Computed values

1. cubic Ho-Ni-Ga compound Ho₃Ni₆Ga₂ (Im3̄m): r²SCAN unsigned quadrupole coupling constant (QCC) of Ga 20.8 MHz, highest-frequency Ga NQR line 10.4 MHz
2. hexagonal ZnCr₄GeC₂ (P6̄m2): r²SCAN unsigned quadrupole coupling constant (QCC) of Ge 94.4 MHz, highest-frequency Ge NQR line 15.7 MHz, principal component of the electric field gradient at the carbon site 0.10 ×10²¹ V/m², EFG asymmetry parameter η at the C site 0.00
3. monoclinic indium zirconium bromide In₂ZrBr₆ (P2₁/c): r²SCAN+rVV10 unsigned quadrupole coupling constant (QCC) of Zr 2.35 MHz, highest-frequency Zr NQR line 0.648 MHz
4. NaBa3IrO6 (R-3c): r²SCAN unsigned quadrupole coupling constant (QCC) of Ba 78.2 MHz, highest-frequency Ba NQR line 42.5 MHz, principal component of the electric field gradient at the oxygen site 9.13 ×10²¹ V/m², EFG asymmetry parameter η at the O site 0.44, unsigned quadrupole coupling constant (QCC) of O 5.65 MHz, highest-frequency O NQR line 1.64 MHz
5. hexagonal Zr-Ti-Ga compound Zr₃Ti₂Ga₃ (P6₃/mcm): r²SCAN unsigned quadrupole coupling constant (QCC) of Ti 12.5 MHz, highest-frequency Ti NQR line 2.69 MHz, principal component of the electric field gradient at the gallium site 6.04 ×10²¹ V/m², EFG asymmetry parameter η at the Ga site 0.18, unsigned quadrupole coupling constant (QCC) of Ga 25.0 MHz, highest-frequency Ga NQR line 12.6 MHz
6. triclinic C₂₀H₂₀Cl₂N₂O₄ (P1̄): r²SCAN+rVV10 unsigned quadrupole coupling constant (QCC) of Cl 66.8 MHz, highest-frequency Cl NQR line 33.5 MHz
7. C22H28CuN2O10 (P-1): r²SCAN+rVV10 unsigned quadrupole coupling constant (QCC) of Cu 72.1 MHz, highest-frequency Cu NQR line 37.0 MHz
8. triclinic potassium lithium bismuth fluoride KLiBi₂F₈ (P1̄): r²SCAN unsigned quadrupole coupling constant (QCC) of Li 0.318 MHz, highest-frequency Li NQR line 0.160 MHz, principal component of the electric field gradient at the bismuth site -8.28 ×10²¹ V/m², EFG asymmetry parameter η at the Bi site 0.43, unsigned quadrupole coupling constant (QCC) of Bi 84.5 MHz, highest-frequency Bi NQR line 13.9 MHz